First-principles data

Q: What does r2SCAN+rVV10 give for a-La36Al4O60 (remark: a learned potential made the glass)?
A: The mass density is 5.970 g/cm³, the Young's modulus (Y) is 79.2 GPa, the average cation CN is 6.04, the mean bond length is 2.406 Å and the energy of formation is -3.62 eV per atom.

Task: estimate the r2SCAN+rVV10 result for amorphous silicon-antimony-tellurium (14 at.% Si, 6 at.% Sb and 80 at.% Te) (remark: a learned potential made the glass).
Answer: mass density 5.194 g/cm³, Young's modulus (Y) 18.0 GPa, mean coordination 2.46, mean bond length 2.704 Å and energy of formation 0.0599 eV per atom

Task: estimate the r²SCAN result for cobalt-tungsten-boron metallic glass (82 at.% Co, 5 at.% W and 13 at.% B) (remark: a learned potential made the glass).
Answer: mass density 9.382 g/cm³, mean coordination 12.3, mean bond length 2.451 Å and energy of formation 0.0987 eV per atom

Task: estimate the r²SCAN result for amorphous Fe37Co30B17Si16 (remark: a learned potential made the glass).
Answer: mass density 7.154 g/cm³, mean coordination 12.0, mean bond length 2.452 Å and energy of formation -0.0851 eV per atom

Q: What does a learned potential give for a-Al21.4La12.1Si5.4O61.1?
A: The mass density is 4.094 g/cm³, the number of atoms per unit volume is 72.86 atoms/nm³ and the average cation coordination is 5.109.

Task: estimate the r2SCAN+rVV10 result for a-Zn34.2Ga12.6O53.2 (remark: a learned potential made the glass).
Answer: mass density 5.405 g/cm³, Young's modulus (Y) 93.8 GPa, average cation CN 4.25, mean bond length 1.959 Å and energy of formation -1.68 eV per atom

Q: What does r2SCAN+rVV10 give for a-Al20.6Zr9.2Hf7O63.2 (remark: a learned potential made the glass)?
A: The mass density is 5.160 g/cm³, the Young's modulus (Y) is 138 GPa, the average cation CN is 5.34, the mean bond length is 1.969 Å and the energy of formation is -3.43 eV per atom.

Task: estimate the r2SCAN+rVV10 result for a-In21.3Sn10.3Zn7.9O60.5 (remark: a learned potential made the glass).
Answer: mass density 6.681 g/cm³, Young's modulus (Y) 108 GPa, average cation CN 5.48, mean bond length 2.110 Å and energy of formation -1.74 eV per atom

Task: estimate the r2SCAN+rVV10 result for a-Hf24.7Nb7.4O67.9 (remark: a learned potential made the glass).
Answer: mass density 8.178 g/cm³, Young's modulus (Y) 129 GPa, average cation CN 6.37, mean bond length 2.080 Å and energy of formation -3.50 eV per atom

Q: What does r2SCAN+rVV10 give for amorphous germanium-arsenic-tellurium-selenium (48 at.% Ge, 11 at.% As, 27 at.% Te and 14 at.% Se) (remark: a learned potential made the glass)?
A: The mass density is 5.281 g/cm³, the Young's modulus (Y) is 34.1 GPa, the mean coordination is 3.09, the mean bond length is 2.587 Å and the energy of formation is 0.0278 eV per atom.

Q: What does r2SCAN+rVV10 give for amorphous Al93Y7 oxynitride with 28% N (remark: a learned potential made the glass)?
A: The mass density is 3.304 g/cm³, the Young's modulus (Y) is 173 GPa, the average cation CN is 4.48, the mean bond length is 1.883 Å and the energy of formation is -2.68 eV per atom.

Task: estimate the r2SCAN+rVV10 result for a-SbS4 (remark: a learned potential made the glass).
Answer: mass density 3.058 g/cm³, Young's modulus (Y) 14.7 GPa, mean bond length 2.308 Å and energy of formation -0.0333 eV per atom

Task: estimate the r²SCAN result for amorphous cobalt-iron-silicon-boron (38 at.% Co, 21 at.% Fe, 14 at.% Si and 27 at.% B) (remark: a learned potential made the glass).
Answer: mass density 7.096 g/cm³, mean coordination 11.6, mean bond length 2.375 Å and energy of formation -0.0837 eV per atom

Q: What does a learned potential give for amorphous Ge38Si19Se43?
A: The mass density is 4.096 g/cm³, the number of atoms per unit volume is 36.88 atoms/nm³ and the mean coordination number ⟨r⟩ is 3.138.

Task: estimate the r2SCAN+rVV10 result for amorphous Hf50Zr38Ta12 oxide (remark: a learned potential made the glass).
Answer: mass density 7.861 g/cm³, Young's modulus (Y) 149 GPa, average cation CN 6.49, mean bond length 2.104 Å and energy of formation -3.61 eV per atom

Q: What does r2SCAN+rVV10 give for amorphous germanium-antimony-tellurium-selenium (9 at.% Ge, 17 at.% Sb, 10 at.% Te and 64 at.% Se) (remark: a learned potential made the glass)?
A: The mass density is 4.863 g/cm³, the Young's modulus (Y) is 18.6 GPa, the mean coordination is 2.44, the mean bond length is 2.538 Å and the energy of formation is -0.106 eV per atom.

Q: What does r²SCAN give for amorphous Fe55Co23Hf11P11 (remark: a learned potential made the glass)?
A: The mass density is 8.829 g/cm³, the mean coordination is 12.4, the mean bond length is 2.620 Å and the energy of formation is -0.139 eV per atom.

Task: estimate the r2SCAN+rVV10 result for a-Ga12.7In9.5Sn9.5Zn7.9O60.3 (remark: a learned potential made the glass).
Answer: mass density 6.123 g/cm³, Young's modulus (Y) 117 GPa, average cation CN 5.10, mean bond length 2.029 Å and energy of formation -1.82 eV per atom

Q: What does r2SCAN+rVV10 give for a-SiTe9 (remark: a learned potential made the glass)?
A: The mass density is 5.342 g/cm³, the Young's modulus (Y) is 17.9 GPa, the mean coordination is 2.36, the mean bond length is 2.731 Å and the energy of formation is 0.0931 eV per atom.

Task: estimate the r2SCAN+rVV10 result for a-Hf21.1Ta6.3Sc4Ti1.6O67.1 (remark: a learned potential made the glass).
Answer: mass density 8.307 g/cm³, Young's modulus (Y) 134 GPa, average cation CN 6.20, mean bond length 2.072 Å and energy of formation -3.57 eV per atom

Q: What does r2SCAN+rVV10 give for amorphous germanium-tellurium-selenium (21 at.% Ge, 51 at.% Te and 28 at.% Se) (remark: a learned potential made the glass)?
A: The mass density is 5.006 g/cm³, the Young's modulus (Y) is 17.5 GPa, the mean coordination is 2.48, the mean bond length is 2.579 Å and the energy of formation is -0.0221 eV per atom.

Q: What does r2SCAN+rVV10 give for a-Hf16.7Zr14Ge2.7O66.7 (remark: a learned potential made the glass)?
A: The mass density is 7.353 g/cm³, the Young's modulus (Y) is 142 GPa, the average cation CN is 6.32, the mean bond length is 2.099 Å and the energy of formation is -3.53 eV per atom.

Task: estimate the r2SCAN+rVV10 result for a-Si23.6B11.6O64.7 (remark: a learned potential made the glass).
Answer: mass density 2.129 g/cm³, Young's modulus (Y) 51.2 GPa, average cation CN 3.65, mean bond length 1.551 Å and energy of formation -2.84 eV per atom

Q: What does r2SCAN+rVV10 give for a-In29.7Zn7.3Zr3.7O59.3 (remark: a learned potential made the glass)?
A: The mass density is 6.564 g/cm³, the Young's modulus (Y) is 107 GPa, the average cation CN is 5.45, the mean bond length is 2.134 Å and the energy of formation is -1.95 eV per atom.